Simulation summary

Task: estimate the ωB97X-D3(BJ) result for gaseous Mn(SiH3)(CO)5⁻ (doublet, anion of: pentacarbonyl(silyl)manganese).
Answer: net Hirshfeld charge on the Mn atom -0.15 e, q_Hirshfeld(SiH3) -0.21 e, least positive Hirshfeld partial charge among the CO ligands -0.17 e, max. signed Hirshfeld charge on one CO ligand -0.10 e, unpaired spin population on manganese from Hirshfeld analysis 0.37 and Hirshfeld-partitioned spin population of the silyl substituent 0.02